Calculated properties

| crystal | case | theory | remark | result |
|---|---|---|---|---|
| atomic phosphorus occupying a subsurface interstice of aluminum/ruthenium-terminated RuAl(110) | P in its lowest-energy position at 2.15–4.3 Å depth, 1.3 atoms nm⁻² | rev-vdW-DF2 | a host atom moved far off its site; metastable, as a structure with a displaced host atom lies lower | height of P relative to the top atomic plane of the clean surface -2.95 Å; distance from the phosphorus atom to its nearest ruthenium neighbor 2.15 Å; distance from the phosphorus atom to its nearest aluminum neighbor 2.31 Å; Bader charge on P -0.86 e |
| atomic phosphorus adsorbed on the silicon-terminated (011) surface of PtSi | axis convention b < a < c, θ(P) = 1.3 nm⁻², most favourable site | rev-vdW-DF2 | - | height of P relative to the top atomic plane of the clean surface 1.47 Å; distance from the phosphorus atom to its nearest silicon neighbor 2.30 Å; distance from the phosphorus atom to its nearest platinum neighbor 2.65 Å; Bader charge on P -0.60 e |
| subsurface interstitial P under the Mo(111) surface | 1.9 P atoms/nm², most stable site 2.15 to 4.3 Å deep | rev-vdW-DF2 | run without spin, though it may be magnetic; metastable, as a structure with a displaced host atom lies over 1 eV lower | height of P relative to the top atomic plane of the clean surface -4.21 Å; distance from the phosphorus atom to its nearest molybdenum neighbor 2.18 Å; Bader charge on P -0.89 e |